r2SCAN run on amorphous InGaZnO4 (cooled at 270 K/ps), O atom (bonded to 2 Ga and 1 Zn; to 1 In, 1 Ga and 1 Zn without the defect; 2.57 Å from the defect) at an O vacancy holding one H (charge -1; as H on metal; the missing O was bonded to 2 In, 1 Ga and 1 Zn; nearest metals Zn at 1.8 Å, In at 1.8 Å, Ga at 1.9 Å, In at 2.7 Å and Ga at 3.3 Å) (remark: not checked against measurements; a learned potential made the glass; it may ionize in a larger cell; metals trap two of the electrons, and in HSE06 such forms are almost never as stable as charge +1; includes a lasting rearrangement of the glass; without the cell's charged background, about 0.2 eV higher per unit of positive charge; with the core hole its sign may differ) finished: initial-state O 1s binding-energy shift (relative to its element's mean in the defect-free film) = -0.03 eV, initial-state O 1s binding-energy shift (relative to the same atom without the defect) = 0.53 eV